Task: estimate the r2SCAN meta-GGA result for CaCuZn2 (#160).
Answer: DOS within ~0.2 eV of EF 0.437 states/eV per atom, mean Fermi velocity ⟨vF⟩ 7.423 10⁵ m/s, free-carrier plasma energy averaged over all directions 6.578 eV, ωp (basal plane) 7.518 eV, unscreened plasma frequency along c 4.096 eV and direction-averaged ρλ 10.67 10⁻¹⁶ Ω m²

Task: estimate the r2SCAN+SOC result for Sr2Au (#58) (biaxially strained by -1.2% in the (010) plane).
Answer: volume 40.8 A^3/atom